r²SCAN predicts that Ga-site Si (SiGa) in zinc-blende gallium(III) arsenide (F-43m, No. 216) (charge +1, Td symmetry, local vibrational mode: the only one, 3-fold degenerate) has a share of the mode's kinetic energy (on the defect's Si) of 0.81, a share of the mode's kinetic energy (on an As 2.40 Å from the defect's Si, the highest in share of 4 such) of 0.04, a share of the mode's kinetic energy (on an As 2.40 Å from the defect's Si, the 2nd highest in share of 4 such) of 0.04, a share of the mode's kinetic energy (on an As 2.40 Å from the defect's Si, the 3rd highest in share of 4 such) of 0.04 and a share of the mode's kinetic energy (on an As 2.40 Å from the defect's Si, the 4th highest in share of 4 such) of 0.04. r2SCAN+rVV10 gives Ag adsorbed on free-standing single-layer 2H-MoS₂ a most stable charge with Fermi level in mid gap of 1 e. r2SCAN + Landauer transport predicts that the MnP-type PtSi(010) / 4 atomic planes of hcp Ru(0001) / MnP-type PtSi(010) junction (layers given from bottom to top, coincidence supercell of 3:16:3 surface cells, strain ≤ 3.1%, close-packed directions rotated by 8° then 8° from one crystal to the next) (remark: this method missed its lab check on sharp joins of pure metals; an idealized interface; a lower structure may exist) has a specific resistance of 3.63 fΩ m², a mean electron reflection probability of 60.6 % and a Landauer conductance per area of 0.1669 ×10¹⁵ S/m². rev-vdW-DF2 gives solid C14H36GeN8 (SMILES CN(C)C(=[N][Ge]([N]=C(N(C)C)N(C)C)([N](C)C)[N](C)C)N(C)C) (crystalline molecular solid, P21/c symmetry, primitive-cell Z = 4) a density of 1.306 g/cm³ and a lattice constant along the unique axis of 15.689 Å. r²SCAN gives an In atom (with a share of the trapped electrons; neighbours O at 2.08, 2.17, 2.22 and 2.25 Å; nearest metal In at 3.04 Å; 1.56 Å from the defect) at an O vacancy (charge 0; the missing O was bonded to 4 In; nearest metals In at 1.6 Å, In at 1.8 Å, In at 2.4 Å, In at 2.5 Å and In at 3.7 Å) in amorphous-phase In₂O₃ (remark: a learned potential made the glass) a gain of s electrons in the atom's sphere (relative to the same atom without the defect) of 0.09. binary-encounter-Bethe (BEB) theory on Hartree-Fock orbitals with an ωB97M-V threshold gives gaseous ZrCl4(py) (name: tetrachloro(pyridine)zirconium) (remark: not checked against measurements; Hartree-Fock's electronic state may differ from DFT's) an electron-impact ionization rate coefficient (Maxwellian electrons, kT = 2 eV) of 4e-16 m³/s, an electron-impact ionization rate coefficient (Maxwellian electrons, kT = 3 eV) of 4.1e-15 m³/s, an electron-impact ionization rate coefficient (Maxwellian electrons, kT = 5 eV) of 3.1e-14 m³/s and an electron-impact ionization rate coefficient (Maxwellian electrons, kT = 10 eV) of 1.7e-13 m³/s. B2GP-PLYP-D3(BJ)//ωB97X-D3(BJ) predicts that the dissociative attachment of a free electron to CrO₂ (gas phase, products CrO⁻ and O) (remark: not checked against measurements; spin-contaminated; a ground state's spin is unsure) has a thermochemical threshold energy at 0 K of 4.57 eV. HSE06+rVV10 on r2SCAN+rVV10 geometries predicts that one Zn atom on free-standing monolayer h-BN with a four-atom hole (one N and its three neighbours) whose 6 rim atoms each carry one H (remark: the same calculation in r2SCAN+rVV10 missed its lab check) has a binding energy (at its deepest site, against the free atom, positive if bound) of 0.18 eV, an energy relative to the free atom (at the transition state for passing through) of 1.54 eV, an energy relative to an adatom on the pristine sheet (at its deepest site) of -0.04 eV and an energy relative to an adatom on the pristine sheet (at the transition state for passing through) of 1.69 eV. PBE0-D3(BJ)//ωB97X-D3(BJ) gives the gas-phase DEA pathway from Zr(SH)₄ to the fragment anion SH⁻ and its neutral counterpart Zr(SH)₃ (remark: not checked against measurements) a thermochemical threshold energy at 0 K of 1.60 eV. scalar-relativistic ωB97M-V gives an isolated system of one neutral lithium atom and one neutral gold atom (lowest state found, impact parameter b = 0, vs. Ecm) (remark: not checked against measurements) a distance of closest approach (at 1 eV) of 1.546 Å, a distance of closest approach (at 3 eV) of 1.443 Å, a distance of closest approach (at 10 eV) of 1.245 Å, a distance of closest approach (at 30 eV) of 1.015 Å, a distance of closest approach (at 100 eV) of 0.758 Å and a distance of closest approach (at 300 eV) of 0.545 Å. LAK ΔSCF on r2SCAN geometries predicts that an In atom (with a share of the trapped electrons; neighbours O at 2.11, 2.22, 2.23 and 2.41 Å; nearest metal In at 2.84 Å; 5.45 Å from the defect) at interstitial H (charge -1; as a hydroxyl; nearest metals Ga at 2.4 Å, In at 2.6 Å, Zn at 2.7 Å, In at 2.7 Å and In at 2.9 Å) in a-In–Ga–Zn–O with cation ratio In:Ga:Zn = 3:1:2 (remark: not checked against measurements; a learned potential made the glass; metals trap two of the electrons, and in HSE06 such forms are almost never as stable as charge +1; includes a lasting rearrangement of the glass; without the cell's charged background, about 0.2 eV higher per unit of positive charge) has a core-level In 3d binding-energy shift (relative to its element's mean in the defect-free film) of -0.09 eV. r2SCAN-D4//ωB97X-D3(BJ) gives the gas-phase dissociative ionization e⁻ + ZrCl3(StBu) → ZrCl2(StBu)⁺ + Cl + 2 e⁻ (remark: not checked against measurements) a thermochemical threshold energy at 0 K of 11.56 eV. r2SCAN+rVV10 predicts that SiH(NMe2)3 adsorbed on amorphous HfO2 with 6.7 OH per nm² (adsorbed as the whole molecule, 0.84 per square nanometre) (remark: not checked against measurements; one small patch, and a learned potential made the glass) has an adsorption energy (negative if bound) of -1.25 eV. HSE06-D3//r2SCAN+rVV10 gives NH₃ on clean amorphous Al₂O₃ (adsorbed as the whole molecule, 0.90 per square nanometre) (remark: not checked against measurements; one small patch, and a learned potential made the glass) an adsorption energy (negative if bound) of -1.56 eV. PBE0-D3(BJ)//ωB97X-D3(BJ) predicts that gaseous WF4Cl (name: chlorotetrafluorotungsten) (remark: not checked against measurements) has a vertical ionization energy of 9.27 eV, an adiabatic ionization energy of 8.81 eV, a vertical electron affinity of 1.70 eV, an adiabatic electron affinity of 2.49 eV and an anion vertical detachment energy of 3.11 eV. PBEsol gives substitutional Si on Co sites at the Σ11 (113)[1-10] STGB in fluorite CoSi₂ (number of solute atoms per unit GB area = 1.07 nm⁻²) (remark: not checked against measurements; the solute's site lies off the boundary plane) a segregation energy from the same sort of site in bulk CoSi2 (negative if bound) (most stable site) of 0.02 eV. PBE0-D3(BJ) gives gaseous GaCl2(NCO) a dipole moment of 0.83 D, a HOMO energy of -9.25 eV, a computed HOMO-LUMO gap of 7.31 eV, a zero-point energy of 42.4 kJ/mol, a standard entropy at 298 K of 373 J/(mol K) and a harmonic wavenumber of the strongest infrared band of 2355 cm-1. HSE06 gives Sn substituting for Ga, with H added, near the a-HfO₂/a-InGa₃Zn₂O₈ interface (distance from interface 1 into the amorphous InGa₃Zn₂O₈: 2.6 Å) (remark: one site in one model; includes a wider rearrangement of the stack; not checked against measurements) a passivation reaction energy (negative if exothermic) exchanging atoms with H2 molecules (Fermi level at mid-gap of amorphous InGa3Zn2O8) of -2.51 eV. optB88-vdW//rev-vdW-DF2 predicts that the reaction Hf(N(CH3)2)(NH)* + H* → Hf(NH)* + HN(CH3)2* on Hf/N-terminated HfN(100) (remark: the same calculation in rev-vdW-DF2 missed its lab check; the program warned about an electronic state; the saddle is only one stage's, and another may be higher; DFT didn't follow the whole path) has an activation barrier from the separately adsorbed reactants of 2.42 eV. RPBE + transition-state theory with a kT/h prefactor gives an O dangling bond (backed by one Ge) near the interface of GeO2 on Ge(001) (5.0 Å into the amorphous GeO2 from interface 2, total charge 0, reaction: O-H → bare O + H on a nearby anion) (remark: one path at one site in one model; not checked against measurements) a log10 of the zero-point-corrected forward rate per second (at 125 °C) of -7.7, a log10 of the zero-point-corrected forward rate per second (at 400 °C) of 1.0, a log10 of the zero-point-corrected reverse rate per second (at 125 °C) of 11.0 and a log10 of the zero-point-corrected reverse rate per second (at 400 °C) of 12.0. HSE06-D3(BJ)//r2SCAN+rVV10 gives the reaction HfCl4 → HfCl3* + Cl* on hydroxylated hexagonal La₂O₃(0001) slab with a surface OH concentration of 10.0 nm⁻² (in-plane cell area 1.20 nm²) (remark: not checked against measurements; other bonds change too; the slab has a lower form; the surface has many forms, and lower ones may exist) a reaction energy (from the separated reactants to the adsorbed products) of -4.56 eV. HSE06 on r2SCAN geometries predicts that Fe substituting for Ga at the (111) coherent twin boundary in gallium(III) antimonide (F-43m, No. 216) (twinned by rotation, not reflection, net charge 0) (remark: not checked against measurements; the cell has little or no gap) has a segregation energy (on the site nearest the fault plane, negative if bound) of -0.017 eV. PBEsol (partly with r2SCAN force constants) + T-matrix and Boltzmann transport predicts that Ta on In's site in zinc-blende InAs (F-43m) (charge +2, no free-carrier scattering, 1e20 defects/cm³) (remark: the same calculation in r2SCAN missed its lab check on dopants that give free carriers; the change in the bonds probably reaches beyond the atoms calculated; from a small supercell, whose images affect the defect strongly; the host's gap nearly or wholly closes in this functional) has a lattice thermal conductivity at 300 K (with only the defect's mass change) of 16.8 W/(m K). HSE06 gives Se on Ge's site in zinc-blende GeSi (F-43m) (with the pure elements as reservoirs) (remark: not checked against measurements) a formation energy with Fermi level in mid gap of 1.65 eV, a most stable charge with Fermi level in mid gap of 1 e, a formation energy with Fermi level at valence band top (charge +2) of 0.69 eV, a formation energy with Fermi level at valence band top (charge +1) of 1.10 eV and a formation energy with Fermi level at valence band top (charge 0) of 1.88 eV. rev-vdW-DF2//r2SCAN+rVV10 gives benzaldehyde adsorbed on amorphous SiO2 with 4.1 Si-CH3 per nm² (coverage 0.69 per nm², intact) (remark: not checked against measurements; one small patch, and a learned potential made the glass; at best metastable, as a reacted form is lower in r2SCAN+rVV10) an adsorption energy (negative if bound) of -0.64 eV. r2SCAN+rVV10 gives the reaction O-ZnEt* + H2O → O-Zn(OH)* + C2H6 (co-reactant's ligand exchange; following O-H* + ZnEt2 → O-ZnEt* + C2H6; the grafted Zn is bonded to two O of the surface) on a-InGaZnO₄ with 6.9 OH/nm² (in-plane supercell area 1.16 nm²) (remark: one patch of a glass that a learned potential made) a length of the new Zn-O bond in the product of 1.88 Å and a length of the new H-O bond in the product of 0.97 Å. r²SCAN gives a Ga atom (bonded to 5 O at 1.85 to 2.04 Å) (the higher in coupling of 2 such) in a-In–Ga–Zn–O with cation ratio In:Ga:Zn = 1:2:1 (defect-free, melt-quenched sample 2) (remark: such values missed their lab check; a learned potential made the glass) a quadrupole coupling C_Q of ⁷¹Ga of 13.2 MHz and a field-gradient asymmetry η of 0.32. PBEsol gives m-phase ZrO₂ (P21/c) with a silicon content of 6.25% of all cations (epitaxial constraint: polar phase (001), biaxial strain 0%, orientation of lowest energy for this phase, 1 SQS, Zr₃₀Si₂O₆₄) (remark: not checked against measurements) a mean static permittivity (at fixed strain) of 19.9, a static permittivity normal to the film (at fixed strain, with its long axis along the film's normal and its twofold axis in the film's plane) of 17.8, a mean optical permittivity of 5.16, a lowest principal static permittivity (at fixed strain) of 17.4, a middle principal static permittivity (at fixed strain) of 19.1 and a highest principal static permittivity (at fixed strain) of 23.3. PBEsol on rescaled r2SCAN geometries predicts that a freestanding (110) thin film (t = 0.57 nm) of copper dialuminide (I4/mcm, No. 140) (ordered hydrogen adsorption at 4.9 atoms/nm² on the upper face of a slab of 5 atomic planes, each side ending in Al initially 1.35 Å from the Al plane beneath) (remark: not checked against measurements) has an adsorption energy per H atom (against ½ H2, negative if bound, without zero-point energy) of -0.34 eV. HSE06 gives cation-codoped polar orthorhombic ZrO₂ containing Y (9.38% of cation sites) and V (9.38% of cation sites) (no applied stress, one SQS realization with cell contents Zr₂₆Y₃V₃O₆₄) (remark: not checked against measurements; the polar phase is strongly distorted) a computed band gap (counting any defect levels) of 3.79 eV. ωB97M-V/SMD//B3LYP-D4 predicts that aqueous-phase oxidation by Cl₂ of the Si-H bond in silicon modeled as a SiH(SiH₃)₂-H cluster (single-step oxidation in 1 M etchant, 3 extra water molecules treated explicitly) (remark: this method missed its lab check) has an electronic energy of the reactant complex relative to the separated reactants of -23.4 kJ/mol, an electronic energy of the transition state relative to the separated reactants (Si-O forms, H-Cl forms, Si-H breaks, Cl-Cl breaks and 2 H transfers) of 0.9 kJ/mol and an electronic energy of the product complex relative to the separated reactants of -364.1 kJ/mol. LAK gives Al substituting for Si in a stack of amorphous SiO₂ sandwiched between Ru(0001) electrodes, with 1.1 nm⁻² of excess O (distance 2.6 Å to the electrode's outermost atomic plane, interface 1, bonds to 4 O, 10.5×10¹³ cm⁻²) (remark: one site in one model; not checked against measurements) a formation energy at the electrode's Fermi level (against fcc Al and Si) of -0.57 eV.